r2SCAN+U gives CaV3O6 in P42/nmc a formation energy of -2.69 eV/atom.
DFT (r2SCAN) predicts that hexagonal Y6FeBi2 in No. 189 has a magnetic moment of 0.05 μB/atom.